Calculated properties

When MgSc$_2$Te$_4$ (Fd-3m, no. 227) is calculated with r2SCAN+rVV10, the ΔE$_f$ is -1.32 eV atom⁻¹. We ran r2SCAN+rVV10 on a (01-15)-oriented Rb$_2$Pb(SeO$_3$)$_2$ surface (R-3m, no. 166) and found that its ionization potential is 5.38 eV. We ran r2SCAN on a (1 0 1)-oriented SiB$_3$ surface (Imma, no. 74) and found that its surface energy σ is 2.21 J m⁻². We ran r2SCAN+rVV10 on MgSeO$_3$ (Pnma, no. 62) and found that its bulk modulus B is 99 GPa.